Compound; Space group; Case; Functional; Result; measured
CsNi4F12; R3; -; r2SCAN+U; cell volume per atom 14.9 Å^3/atom; -
Sr2VMoO6; Fm-3m; -; r2SCAN meta-GGA; "largest local moment 1.30 Bohr magnetons; saturation magnetisation μ_0M_s 0.00 T; abs(P(EF)) 0.0 %; E(lowest non-FM order) − E(FM) -171 meV per magnetic atom"; -
Mn2SeS; R-3m; -; r2SCAN+rVV10; net magnetic moment μ 0.00 μB/atom; -
Os2TaIn; Fm-3m; -; r2SCAN meta-GGA; heat of formation -0.15 eV atom⁻¹; -
SbAsBr5F3; Cm; -; r2SCAN+D4; theoretical minimum direct band gap 1.54 eV; -
FeSnO2F2; I41md; -; r2SCAN+U; cell volume per atom 12.2 Å^3/atom; -
NiF; I-4m2; -; r2SCAN meta-GGA; heat of formation -0.90 eV atom⁻¹; -
Ce3PbP; Pm-3m; -; DFT (PBE); "largest local moment 0.70 Bohr magnetons; saturation magnetisation μ_0M_s 0.19 T; abs(P(EF)) 52 %; E(lowest non-FM order) − E(FM) 10 meV per magnetic atom"; -
NiMn7O12; C2/c; -; r2SCAN+U; "largest local moment 3.41 Bohr magnetons; saturation magnetisation μ_0M_s 1.40 T; E(lowest non-FM order) − E(FM) -6 meV per magnetic atom"; -
CsSbCl6; R-3; -; r2SCAN meta-GGA; heat of formation -1.30 eV atom⁻¹; -
BaMgHgAs2; P3m1; spin-paired calculation; r2SCAN+rVV10; cell volume per atom 26.9 Å^3/atom; -
Cu2IO6; P42/mnm; -; r2SCAN meta-GGA; net magnetic moment μ 0.00 μB/atom; -
Cs2LiNbS4; Fddd; -; r2SCAN+rVV10; "ρ_calc 3.25 g/cc; energy of cohesion 4.26 eV atom⁻¹"; -
KHgAs; P63/mmc; -; HSE06 hybrid DFT; "ρ_calc 5.71 g/cc; energy above the convex hull of competing phases -61 meV per atom"; -
YMnCo4; F-43m; -; r2SCAN meta-GGA; cell volume per atom 14.0 Å^3/atom; -
PmAu4Zn2; I4/mmm; -; DFT (PBEsol); cell volume per atom 18.0 Å^3/atom; -
NbNiP; Pnma; -; r2SCAN meta-GGA; net magnetic moment μ 0.00 μB/atom; -
PdO2; Pbcn; -; DFT (PBE); "shear modulus G 83 GPa; Young's modulus 217 GPa"; -
Ba6Dy3GaO12; P2/c; compare: mixture; LDA against the same mixture; LDA energy relative to the mixture of competing phases 24 meV per atom; -
SCl3F; I-42m; -; r2SCAN+D4; cell volume per atom 25.2 Å^3/atom; -
Y3PdAg2Al3; P-62m; -; r2SCAN meta-GGA; "ρ_calc 5.92 g/cc; energy of cohesion 4.27 eV atom⁻¹; DOS at EF 0.653 per eV per atom"; -
Na4CoO4; P-1; -; r2SCAN meta-GGA; "ρ_calc 2.94 g/cc; energy above the convex hull of competing phases -75 meV per atom; energy of cohesion 3.79 eV atom⁻¹"; density = 2.87 g/cm³ (triclinic, directly measured, not X-ray density)
Pd2Sb; Pnma; -; r2SCAN meta-GGA; net magnetic moment μ 0.00 μB/atom; -
HfTiNi2Si2; Pmn21; -; DFT (PBE); "ρ_calc 7.91 g/cc; energy of cohesion 5.91 eV atom⁻¹; DOS at EF 0.14 per eV per atom"; -